r²SCAN gives Hg2Cd2MgO5 [P1] (remark: doubtful: the cell and its end members may not have kept one structure) an energy of mixing from MgCd4O5 and MgHg4O5 in the I-4 structure of -2.989 meV/atom.